Computed values

Within DFT (PBEsol), TaNb3AsP3 (space group Pmm2) (-1.5% [100] uniaxial strain) (remark: doubtful) is found to have an electronic density of states near the Fermi level (within about 0.2 eV) of 0.130 states/eV per atom.

Within DFT (r2SCAN), CuBiS3 (space group R-3c) (P = 6 GPa) is found to have a calculated electronic band gap of 0.00 eV.

Ga3P2Sb (space group P3m1) was studied in PBE+D3(BJ), where its average volume per atom equals 23.2 A^3/atom.

CSi3 (space group P-4m2) was studied in DFT (r2SCAN) (remark: doubtful: it includes the strain energy of another functional's geometry), where its ΔHf equals 0.23 eV/atom.

MgZn3O4 (space group Cm) (+1% [001] uniaxial strain) was studied in SevenNet-l3i5 (machine-learned potential), where its total energy per atom referenced to zero strain equals 0.435 meV/atom and its uniaxial normal stress (compression negative) equals 1.136 GPa.

Within DFT (PBEsol), TaWCo6 (space group P-6m2) (AFM, alternating (0001) planes) is found to have an average volume per atom of 11.3 A^3/atom.

yuanjiangite (AuSn) (strained +3% in shear between [0001] and [11-20]) was studied in DFT (PBEsol), where its electronic density of states near the Fermi level (within about 0.2 eV) equals 0.323 states/eV per atom, its Fermi-surface average of vF equals 11.28 10⁵ m/s, its total energy per atom referenced to zero strain equals 1.676 meV/atom and its shear stress σs equals 0.834 GPa.

Within PBE+U, NaCrSiO4 (space group P213) is found to have an average volume per atom of 15.6 A^3/atom.

SrInBi (space group P63/mmc) (with the lattice vectors of SrAgBi) was studied in DFT (PBE), where its electronic density of states near the Fermi level (within about 0.2 eV) equals 0.585 states/eV per atom.

Co3TeO6 (cobalt orthotellurate) (space group R3) was studied in DFT (r2SCAN) (remark: not the ground state), where its net spin moment equals 0.90 Bohr magnetons per atom.

Within hybrid DFT (HSE06), cubic perovskite lead(II) titanate (P = 2.5 GPa) is found to have a calculated electronic band gap of 2.68 eV.

Within GW (G0W0@PBE), SrLaGaO4 (space group I4mm) (+1.5% biaxial strain in the (110) plane) is found to have a calculated lowest direct bandgap of 5.347 eV.

Within GW (G0W0@PBE), Ga3PAs2 (space group Cc) ((010)-plane biaxial strain: +2.25%) is found to have a calculated lowest direct bandgap of 1.227 eV.

tetragonal ZnV2O4 was studied in DFT (r2SCAN) (remark: doubtful: it includes the strain energy of another functional's geometry), where its ΔHf equals -2.41 eV/atom.

Within DFT (PBEsol), PbAlGeH (space group P3m1) (+3% [0001] uniaxial strain) is found to have an average volume per atom of 18.6 A^3/atom.

Within vdW-DF-C09, Sc2Ge2Te5 (space group P-3m1) ((0001)-plane biaxial strain: +4.5%) is found to have a calculated electronic band gap of 0.56 eV.